DFT results

crystal  space group  case  method  remark  result
Ru  P63/mmc  Ti-Ti pair (Ti on Ru's site), 96-site supercell, 2.83 Å apart, on lattice sites 2.71 Å apart, sharing 4 host neighbours  r2SCAN meta-GGA  this method missed its lab check on indium's pairs in Cu and Ag  pair binding energy (positive when binding is favorable) -0.322 eV
clean (111) facet of Cu  -  reaction Hf(NMe2)4 → Hf(NMe2)3* + NMe2* (Hf(NMe2)4 = tetrakis(dimethylamido)hafnium) at a full inhibitor layer of diethyl sulfide (bound by Et2S → C4H9S* + ½ H2; 2.7 per nm²), supercell area 1.48 nm², p_gas = 10 Pa  transition-state theory on rev-vdW-DF2//r2SCAN+rVV10  not checked against measurements; a product has no bond to the surface, and might desorb; from a constrained structure, not a true saddle; the inhibitors move aside, over an unknown barrier; the product can fall back, so it assumes a further step that takes 1 s; with estimated vibrations  log10(net TOF / s⁻¹) at 150 °C, without competing reactions -24.1; log10(net TOF / s⁻¹) at 250 °C, without competing reactions -23.0; log10(net TOF / s⁻¹) at 350 °C, without competing reactions -22.3
pristine NiSi(010) in the Pnma setting with b as the smallest lattice parameter  -  surface Ni atom (bonded to 6 Si, and to Ti of the adsorbate; 1.2 Å below the adsorbate-free surface's top heavy atom; one of 2 alike) beside reacted TiCl4 (split into Cl3Ti (on Ni and Si) and Cl (on Si)), adsorbed at a surface density of 0.89 × 10¹⁴ per cm²  RPBE ΔSCF on r2SCAN+rVV10 geometries  its lab check passed, but had no case like this; the thin slab distorts; the surface is metastable, as it has a lower form; its calibration, in a metal, may not carry over; other products may be lower  Ni 2p3/2 BE (vs. EF, one-point calibration to experiment) 853.19 eV
hexagonal BN  -  cerium substitutional on boron, atoms exchanged with reservoirs of the pure elements  HSE06 hybrid DFT  a hybrid suits this metal reservoir poorly; not checked against measurements  defect formation energy E^f for a mid-gap Fermi level 3.55 eV; favoured charge state with the Fermi energy at the middle of the band gap 0.00 e; formation energy at the VBM for charge state +1 1.36 eV; formation energy at the VBM for charge state 0 3.55 eV; formation energy at the VBM for charge state -1 8.47 eV; formation energy at the VBM for charge state -2 13.94 eV